DFT results

[rev-vdW-DF2] triclinic Ga2Li2SeSTe2 (space group P1): mean electron effective mass = 0.22 m_e
[r2SCAN+D3(BJ)-ATM] triclinic Zn2Mg3S4Te (space group P1): mean electron effective mass = 0.23 m_e
[HLE17] monoclinic CaSr5O6 (space group C2/m) (remark: doubtful): mean electron effective mass = 0.60 m_e
[r2SCAN meta-GGA] rhombohedral Mo2BaK2O8 (space group R-3m): mean electron effective mass = 2.60 m_e
[r2SCAN meta-GGA] trigonal SnZnTeO6 (space group P312): mean electron effective mass = 0.26 m_e
[DFT-LDA] tetragonal AuCs5S2Se (space group P4/mmm): mean electron effective mass = 0.43 m_e
[DFT-LDA] orthorhombic PbCd2Se2S2 (space group Fmm2): mean electron effective mass = 0.10 m_e
[MS1] Zn5Se2Te3 (space group R3m): mean electron effective mass = 0.11 m_e
[r2SCAN meta-GGA] tetragonal MgCaSr2O4 (space group I-4m2): mean electron effective mass = 0.36 m_e
[HSE06 hybrid DFT] orthorhombic Ga2InAlAs3Sb (space group Amm2): mean electron effective mass = 0.06 m_e
[DFT (PBEsol)] Be2Zn2SeS3 (space group C2): mean electron effective mass = 0.37 m_e
[DFT (PBEsol)] orthorhombic PdRbCsH4 (space group Pmmm): mean electron effective mass = 0.31 m_e
[revTPSS] orthorhombic AuLiO2 (space group Cmcm): mean electron effective mass = 0.82 m_e
[r2SCAN meta-GGA] Na3AgLi2Sb2 (space group P3m1): mean electron effective mass = 0.09 m_e
[v2-sregTM] triclinic In2Al3P4Sb (space group P1) (remark: doubtful): mean electron effective mass = 0.34 m_e
[r2SCAN+rVV10] trigonal MgRbSbCl6 (space group P312) (remark: doubtful): mean electron effective mass = 1.37 m_e
[r2SCAN meta-GGA] monoclinic Ag2Y2Te3Se (space group Cm): mean electron effective mass = 0.71 m_e
[r2SCAN meta-GGA] triclinic Mg2Si2P2SbAs (space group P1): mean electron effective mass = 0.31 m_e
[DFT (PBEsol)] monoclinic Zn2Cu4SiGeS8 (space group Pm): mean electron effective mass = 0.20 m_e
[HSE06 hybrid DFT] tetragonal ordered AlP0.75As0.25 (space group P-4m2): mean electron effective mass = 0.30 m_e
[HSE06+D3(BJ)] trigonal ThNa2Br3Cl3 (space group P31m) (remark: doubtful): mean electron effective mass = 1.50 m_e
[DFT-LDA] Sn2ZrS4Se2 (space group P3m1): mean electron effective mass = 0.50 m_e
[optB88-vdW] tetragonal AlZn2LiSe4 (space group I-42m): mean electron effective mass = 0.16 m_e
[TM] triclinic GaAsSSe3 (space group P1): mean electron effective mass = 0.54 m_e